DFT results

TiNF (Pmmn) (temperature: 300, carriers: electrons, doping: 19) was studied in AMSET in r2SCAN, where its AMSET electron drift mobility at T = 300 K equals 74 cm²/(V s), its n-type Seebeck coefficient S (10¹⁹ cm⁻³, 300 K, AMSET) equals -326 μV K⁻¹ and its peak n-type thermoelectric power factor S²σ at 300 K from AMSET equals 15.4 μW/(cm K²).
Within AMSET in r2SCAN, cubic LiSiB (F-43m, cubic) (temperature: 300, carriers: electrons, doping: 19) is found to have an AMSET electron drift mobility at T = 300 K of 1287 cm²/(V s), an n-type Seebeck coefficient S (10¹⁹ cm⁻³, 300 K, AMSET) of -255 μV K⁻¹ and a peak n-type thermoelectric power factor S²σ at 300 K from AMSET of 45.4 μW/(cm K²).